Calculated properties

gas-phase dissociative electron attachment e⁻ + RhCp(CO)(NCMe) → RhCp(CO)⁻ + MeCN, NCMe: acetonitrile / r²SCAN-D4//ωB97X-D3(BJ) (remark: not checked against measurements) / thermochemical threshold Eth(0 K) -0.13 eV
gas-phase dissociative electron attachment e⁻ + SnMeBr → SnMe + Br⁻ / r²SCAN-D4//ωB97X-D3(BJ) (remark: not checked against measurements) / thermochemical threshold Eth(0 K) 0.18 eV
gas-phase dissociative electron attachment e⁻ + InMeI2 → InMeI + I⁻ / r²SCAN-D4//ωB97X-D3(BJ) (remark: not checked against measurements) / thermochemical threshold Eth(0 K) -0.23 eV
the gas-phase ion-pair formation e⁻ + HfCl2I → HfCl2⁺ + I⁻ + e⁻ / CCSD(T)//ωB97X-D3(BJ) (remark: not checked against measurements) / thermochemical threshold Eth(0 K) 8.23 eV
gas-phase dissociative electron attachment e⁻ + Ru(allyl) → Ru⁻ + allyl / CCSD(T)//ωB97X-D3(BJ) (remark: not checked against measurements; some of this molecule's thresholds have a large triples correction; an atom's spin-orbit lowering may be too small) / thermochemical threshold Eth(0 K) 1.80 eV
dissociative electron attachment to gas-phase ScCl3(PH3) yielding ScCl2(PH3)⁻ + Cl / PBE0-D3(BJ)//ωB97X-D3(BJ) (remark: not checked against measurements; a ground state's spin is unsure) / thermochemical threshold Eth(0 K) 4.32 eV
the gas-phase dissociative ionization e⁻ + HfMe4 → HfMe3 + CH3⁺ + 2 e⁻ / B2GP-PLYP-D3(BJ)//ωB97X-D3(BJ) (remark: not checked against measurements) / thermochemical threshold Eth(0 K) 13.27 eV
gas-phase dissociative ionization e⁻ + MoCp(CO)(NO) → Mo(CO)(NO)⁺ + Cp + 2 e⁻ / B2GP-PLYP-D3(BJ)//ωB97X-D3(BJ) (remark: not checked against measurements; the double hybrid and the other functionals disagree) / thermochemical threshold Eth(0 K) 12.82 eV
NCO + H⁺ + 2e⁻ channel in the electron ionization of gas-phase HNCO, parent molecule: isocyanic acid / B2GP-PLYP-D3(BJ)//ωB97X-D3(BJ) (remark: this method's mean absolute error is over its lab check's limit) / thermochemical threshold Eth(0 K) 18.30 eV
the gas-phase dissociative electron attachment e⁻ + CClBrI2 → CClBrI + I⁻ / B2GP-PLYP-D3(BJ)//ωB97X-D3(BJ) (remark: not checked against measurements) / thermochemical threshold Eth(0 K) -1.26 eV
gas-phase dissociative attachment (e + SnH2(SiH3) → SiH3 + SnH2⁻) / PBE0-D3(BJ)//ωB97X-D3(BJ) (remark: not checked against measurements) / thermochemical threshold Eth(0 K) 0.56 eV
gas-phase dissociative attachment (e + GeCl2(CO) → CO + GeCl2⁻) / PBE0-D3(BJ)//ωB97X-D3(BJ) (remark: not checked against measurements) / thermochemical threshold Eth(0 K) -1.32 eV
gas-phase ion-pair formation e⁻ + Ti(OtBu)2 → Ti(OtBu)⁺ (rearranged) + OtBu⁻ + e⁻ / PBE0-D3(BJ)//ωB97X-D3(BJ) (remark: not checked against measurements) / thermochemical threshold Eth(0 K) 9.28 eV
C6F5 + H⁺ + 2e⁻ channel in the electron ionization of gas-phase C6HF5, parent molecule: pentafluorobenzene / PBE0-D3(BJ)//ωB97X-D3(BJ) / thermochemical threshold Eth(0 K) 18.56 eV
the gas-phase dissociative electron attachment e⁻ + Ni(C2Me2)(CO)3 → Ni(CO)3⁻ + MeC≡CMe, C2Me2: 2-butyne / PBE0-D3(BJ)//ωB97X-D3(BJ) (remark: not checked against measurements) / thermochemical threshold Eth(0 K) -0.62 eV
gas-phase ion-pair dissociation e⁻ + SnF2Br2 → SnF2Br⁺ + Br⁻ + e⁻ / PBE0-D3(BJ)//ωB97X-D3(BJ) (remark: not checked against measurements) / thermochemical threshold Eth(0 K) 9.03 eV
gas-phase ion-pair formation e⁻ + GaBr3(SMe2) → GaBr2(SMe2)⁺ + Br⁻ + e⁻ / ωB97M-V//ωB97X-D3(BJ) (remark: not checked against measurements) / thermochemical threshold Eth(0 K) 6.83 eV
electron-attachment-induced dissociation of gaseous GaCl3(thf) into Cl and a loose complex of fragments with overall formula GaCl2(thf)⁻, thf: tetrahydrofuran / ωB97M-V//ωB97X-D3(BJ) (remark: not checked against measurements) / thermochemical threshold Eth(0 K) 1.86 eV
gas-phase dissociative electron attachment e⁻ + AlCpCl → AlCl⁻ + Cp / ωB97M-V//ωB97X-D3(BJ) (remark: not checked against measurements) / thermochemical threshold Eth(0 K) 1.44 eV
dissociative electron attachment to gas-phase BFI2 yielding BFI⁻ + I / ωB97M-V//ωB97X-D3(BJ) (remark: not checked against measurements) / thermochemical threshold Eth(0 K) 1.27 eV
e + PO2(OH) → O + PO(OH)+ + 2e (dissociative ionization, gas phase) / PBE0-D3(BJ)//ωB97X-D3(BJ) (remark: not checked against measurements) / thermochemical threshold Eth(0 K) 15.72 eV
the gas-phase dissociative ionization e⁻ + CFBr3 → CFBr2⁺ + Br + 2 e⁻ / r²SCAN-D4//ωB97X-D3(BJ) / thermochemical threshold Eth(0 K) 10.40 eV
gas-phase dissociative electron attachment e⁻ + Mo(iPrCp)H2 → Mo(iPrCp)H + H⁻ / B2GP-PLYP-D3(BJ)//ωB97X-D3(BJ) (remark: not checked against measurements; a ground state's spin is unsure) / thermochemical threshold Eth(0 K) 2.14 eV
gas-phase dissociative ionization e⁻ + SiCl2(py) → SiCl2⁺ + pyridine + 2 e⁻, py: pyridine / r²SCAN-D4//ωB97X-D3(BJ) (remark: not checked against measurements) / thermochemical threshold Eth(0 K) 10.41 eV
gas-phase dissociative ionization e⁻ + GaHEt2 → GaHEt⁺ + C2H5 + 2 e⁻ / B2GP-PLYP-D3(BJ)//ωB97X-D3(BJ) (remark: not checked against measurements) / thermochemical threshold Eth(0 K) 9.23 eV
gas-phase dissociative electron attachment e⁻ + TaO(OMe) → TaO⁻ + OCH3 / CCSD(T)//ωB97X-D3(BJ) (remark: not checked against measurements) / thermochemical threshold Eth(0 K) 3.79 eV
MoCl4 + O⁺ + 2e⁻ channel in the electron ionization of gas-phase MoOCl4 / PBE0-D3(BJ)//ωB97X-D3(BJ) (remark: not checked against measurements) / thermochemical threshold Eth(0 K) 18.28 eV
gas-phase dissociative electron attachment e⁻ + Ta(NtBu)(NMe2)2 → Ta(NtBu)(NMe2) + NMe2⁻ / ωB97M-V//ωB97X-D3(BJ) (remark: not checked against measurements) / thermochemical threshold Eth(0 K) 3.46 eV
gas-phase dissociative electron attachment e⁻ + Htfac → tfac⁻ + H, parent molecule: trifluoroacetylacetone (enol), tfac: the neutral radical of the trifluoroacetylacetonato ligand / PBE0-D3(BJ)//ωB97X-D3(BJ) (remark: not checked against measurements) / thermochemical threshold Eth(0 K) 0.60 eV
gas-phase dissociative attachment (e + NSi2H6 → SiH3 + SiH3N⁻), parent molecule: disilylaminyl radical / ωB97M-V//ωB97X-D3(BJ) (remark: not checked against measurements) / thermochemical threshold Eth(0 K) 2.47 eV
the gas-phase dissociative ionization e⁻ + CH2SiMe3 → CH3Si(CH)(CH3)2 + H⁺ + 2 e⁻, parent molecule: trimethylsilylmethyl radical / ωB97M-V//ωB97X-D3(BJ) (remark: not checked against measurements) / thermochemical threshold Eth(0 K) 17.80 eV
the gas-phase dissociative electron attachment e⁻ + AlBr3(C2H4) → AlBr3⁻ + C2H4 / ωB97M-V//ωB97X-D3(BJ) (remark: not checked against measurements) / thermochemical threshold Eth(0 K) -0.90 eV